Computed values

HSE06 hybrid DFT predicts that Ga14Se7Bi2Te12 [P1, no. 1] (dopants far apart) has a calculated widest gap near the Fermi level of 1.263 eV and a calculated gap between filled and empty levels of 0.000 eV.
HSE06 hybrid DFT gives a sheet of VPtSe4 a calculated widest gap near the Fermi level of 1.087 eV, a calculated gap between filled and empty levels of 1.087 eV and a largest spin moment on one atom of 1.288 μB.
GW (G0W0@HSE06) predicts that a neutral O vacancy defect (site 1 of 5) in ordered Hf0.5Zr0.5O2 [I4_1md, no. 109] (24-atom simulation cell) has a calculated widest gap near the Fermi level of 2.888 eV and a calculated gap between filled and empty levels of 2.728 eV.
r2SCANh gives In3AlN4 [Pm] a calculated widest gap near the Fermi level of 1.335 eV and a calculated gap between filled and empty levels of 1.335 eV.